Within HSE06, the (010) surface of TiPt2 in Immm (9.4 Å film) is found to have a DOS within ~0.2 eV of EF of 0.653 states/eV per atom.
Within PBEsol, the neutral zinc vacancy (V_Zn) (9-fold site) in Ca3Au2Zn9 in C2/m (28-atom cell) is found to have a DOS within ~0.4 eV of EF of 0.421 states/eV per atom.
Titanium incorporated on the germanium sublattice (Ti_Ge) in A15 triniobium germanide (1 in 8) was studied in r²SCAN, where its DOS within ~0.4 eV of EF equals 0.961 states/eV per atom.
Within vdW-DF3-opt2, a (110)-oriented film of MgYPdAu (about 12 Å thick, with Zn for the outermost Au) is found to have a work function Φ of 3.60 eV.
Within r2SCAN+rVV10, Mn2Ta2O7 in C2/m (remark: not the ground state) is found to have a largest local spin magnetic moment μ_spin of 4.339 μ_B.
Ni6MnFe5 in Cm was studied in MEAM (force field), where its bulk modulus B0 equals 175 GPa.
SrAuP in I41md was studied in MACE-MPA-0 (machine-learned potential), where its elastic modulus C44 equals 24.62 GPa, its Poisson's ratio from the Hill-averaged bulk and shear moduli equals 0.294, its longitudinal acoustic velocity (polycrystalline average) equals 3.705 km/s, its vt (polycrystal) equals 2.002 km/s and its θD from elastic constants equals 232.0 K.
Within GLLB-SC, Se substituting for O (site 1 of 2) in SiO2 in Ibam (8.33% Se) is found to have a calculated maximum bandgap in the neighbourhood of the Fermi energy of 7.061 eV and a calculated gap between the highest occupied and lowest unoccupied levels of 7.061 eV. In the lab, undoped SiO2 (quartz, P3121) shows a band gap of 9.0 eV (approximate).
Within HSE06, ScHfRuNi in F-43m is found to have a DOS within ~0.4 eV of EF of 0.507 states/eV per atom.
Within HSE06, the (100) Y5CS5 surface in C2/m (17.2 Å film) (remark: doubtful: it includes the strain energy of another functional's geometry) is found to have a surface energy σ of 1.34 J/m^2.
Within LDA, SnGe5Si2 in Pmm2 is found to have a calculated gap between the highest occupied and lowest unoccupied levels of 0.000 eV.
Ca2Bi2SbPO8 in Cm was studied in PBEsol, where its effective mass of electrons equals 0.81 m₀.
Within HSE06, the (11-20) SrCu2Se2 surface in P-3m1 (8.2 Å film) is found to have an electron affinity χ of 2.47 eV.
The neutral calcium vacancy (V_Ca) in Ca2Zn4Ga3Si in P-4m2 (30-atom cell, from the pure elements) was studied in r²SCAN, where its defect formation enthalpy ΔHf equals 3.30 eV.
the (101) CaLaCo4As4 surface in P4/mmm (3.7 Å film) was studied in PBEsol, where its DOS within ~0.2 eV of EF equals 0.919 states/eV per atom, its spin polarisation in the vicinity of the Fermi level equals -62.24 % and its largest local spin magnetic moment μ_spin equals 0.734 μ_B.
Within PBEsol, the (010) surface of GdSi in Pnma (3.8 Å film) is found to have an electron affinity χ of 2.98 eV.
A 2D slab of Ag2HfCl6 in P-31m (4 layers) was studied in mTASK (remark: doubtful: the cell may not be fully relaxed), where its ionization potential (IP) equals 7.04 eV.
Within PBEsol, a neutral Al vacancy (site 5 of 5) in InAl5Sb6 in Pm (24-atom cell, from the pure elements) (remark: doubtful) is found to have a defect formation enthalpy ΔHf of 2.35 eV.
P substituting for S in RbSO4F in P-1 (25% P) was studied in HSE06 (remark: doubtful: the cell isn't fully relaxed), where its calculated maximum bandgap in the neighbourhood of the Fermi energy equals 3.498 eV, its calculated gap between the highest occupied and lowest unoccupied levels equals 2.210 eV, its net spin magnetisation per cell equals 1 μ_B and its largest local spin magnetic moment μ_spin equals 0.408 μ_B.
Within HISS, the neutral selenium vacancy (Vac_Se) (site 5 of 5) in a sheet of VPt2SSe5 (27-atom cell) is found to have a calculated maximum bandgap in the neighbourhood of the Fermi energy of 1.314 eV, a calculated gap between the highest occupied and lowest unoccupied levels of 1.314 eV, a net spin magnetisation per cell of 3 μ_B and a largest local spin magnetic moment μ_spin of 1.275 μ_B.
The (100) surface of Cd2SeTe in P4/nmm (4.2 Å film) was studied in PBEsol, where its surface energy σ equals 0.34 J/m^2.
Within PBEsol, a (11-20)-oriented film of YNi2Ga (about 12 Å thick (on the ordered crystal's own axes), with Sn for the outermost Ga) is found to have a DOS within ~0.2 eV of EF of 0.696 states/eV per atom.
Cd3Zn2S3Te2 in I-4m2 was studied in HSE06, where its lattice parameter a equals 4.227 Å, its lattice constant c equals 29.96 Å, its density ρ equals 5.084 g/cc, its mean nearest-neighbor separation equals 2.537 Å and its shortest nearest-neighbor distance equals 2.438 Å.
The (010) surface of Pd6ZnIn5 in C2/m (13.7 Å film) was studied in LDA (remark: doubtful: the k-mesh, or the interpolation on it, may be too coarse), where its DOS within ~0.2 eV of EF equals 0.406 states/eV per atom.
lead diselenide (PbSe2) in I4/mcm was studied in MACE-MPA-0 (machine-learned potential), where its formation energy per atom equals -0.34 eV atom⁻¹.
Within PBEsol, SrCa2Au3 in P4/mmm is found to have an elastic modulus C33 of 77.11 GPa, an elastic modulus C44 of 25.64 GPa, a Poisson's ratio from the Hill-averaged bulk and shear moduli of 0.316, a longitudinal acoustic velocity (polycrystalline average) of 3.089 km/s, a vt (polycrystal) of 1.602 km/s and a θD from elastic constants of 185.4 K.
Within r²SCAN, Fe7PtNi6 in P4/mmm is found to have a DOS within ~0.4 eV of EF of 0.624 states/eV per atom, a spin polarisation in the vicinity of the Fermi level of -55.02 % and a largest local spin magnetic moment μ_spin of 2.938 μ_B.
Within r²SCAN, the (001) MoNi2 surface in I4/mmm (10.7 Å film) is found to have a DOS within ~0.2 eV of EF of 0.994 states/eV per atom.
Within PBEsol, zirconium incorporated on the molybdenum sublattice (Zr_Mo) in MoAl5 in P6_322 (1 in 8) is found to have a DOS within ~0.4 eV of EF of 0.253 states/eV per atom.
the (11-20) Co3Ni surface in R-3m (7.3 Å film) was studied in HSE06, where its calculated electronic band gap equals 0.00 eV.
BeCuAgCl4 in I-4 was studied in PBEsol, where its static εr equals 6.3.
Within PBEsol, sulfur incorporated on the carbon sublattice (S_C) in Hf3CP in Cmcm (1 in 6) is found to have a ΔE_sub of -0.44 eV.